DFT results

compound & symmetry & system & theory & result \\
\hline
Sc2HfP2 & P4/mbm & - & r2SCAN+D3(BJ) & D(E) averaged from about 0.4 eV below to about 0.4 eV above E_F 0.633 states/eV per atom \\
Pd5Au2Al & I4/mmm & - & PBEsol & D(E) averaged from about 0.4 eV below to about 0.4 eV above E_F 0.662 states/eV per atom \\
YAg9Bi2 & C2/m & neutral antisite yttrium on the silver sublattice (site 1 of 3), 36-atom supercell & HISS & D(E) averaged from about 0.4 eV below to about 0.4 eV above E_F 0.372 states/eV per atom \\
MgPd2Ga & Fm-3m & neutral antisite palladium on the magnesium sublattice, 32-atom supercell & r2SCAN & D(E) averaged from about 0.4 eV below to about 0.4 eV above E_F 0.383 states/eV per atom \\
ScFe4Si2 & P42/mnm & neutral antisite iron on the silicon sublattice, 28-atom supercell & PBEsol & D(E) averaged from about 0.4 eV below to about 0.4 eV above E_F 0.931 states/eV per atom; spin polarisation near the Fermi level -3.05 %; M_tot per cell 14.51 μB; highest spin moment of any atom 1.084 μB \\
Sc6Ga2N & Fm-3m & - & HSE06 & D(E) averaged from about 0.4 eV below to about 0.4 eV above E_F 0.707 states/eV per atom \\
hcp aluminium & - & - & BEEF-vdW & D(E) averaged from about 0.4 eV below to about 0.4 eV above E_F 0.412 states/eV per atom \\
Au4InSb & P2/c & - & r2SCAN+D4+SOC & D(E) averaged from about 0.4 eV below to about 0.4 eV above E_F 0.353 states/eV per atom \\
V6Cu3Ag & Amm2 & - & r2SCAN & D(E) averaged from about 0.4 eV below to about 0.4 eV above E_F 0.754 states/eV per atom; mixing enthalpy with respect to I4/mmm V3Cu2 and I4/mmm V3Ag2 29.66 meV atom⁻¹ \\
TiTaCo2Al4 & Pmm2 & neutral antisite cobalt on the tantalum sublattice, 32-atom supercell & r2SCAN & D(E) averaged from about 0.4 eV below to about 0.4 eV above E_F 0.515 states/eV per atom \\
Ca3YPt4 & I4/mmm & neutral calcium vacancy (8-fold site), 32-atom supercell & BEEF-vdW & D(E) averaged from about 0.4 eV below to about 0.4 eV above E_F 0.292 states/eV per atom \\
Mo6CoAg & Pm-3 & Pt substituting for Ag, 1 in 4 & HSE06 & D(E) averaged from about 0.4 eV below to about 0.4 eV above E_F 0.564 states/eV per atom; spin polarisation near the Fermi level -3.00 %; highest spin moment of any atom 2.359 μB \\
La4RuCu3 & Pmm2 & - & SG4 & D(E) averaged from about 0.4 eV below to about 0.4 eV above E_F 0.877 states/eV per atom \\
Sc2Hf3Zr3N8 & Fmmm & - & rev-vdW-DF2 & D(E) averaged from about 0.4 eV below to about 0.4 eV above E_F 0.296 states/eV per atom \\
SrMg6Au4 & P-6m2 & neutral antisite magnesium on the gold sublattice (9-fold site), 33-atom supercell & vdW-DF3-opt2 & D(E) averaged from about 0.4 eV below to about 0.4 eV above E_F 0.450 states/eV per atom \\
VRh6Ga & P4/mmm & neutral rhodium vacancy (next to 2 Ga, 8 Rh and 2 V), 32-atom supercell & HSE06 & D(E) averaged from about 0.4 eV below to about 0.4 eV above E_F 0.564 states/eV per atom \\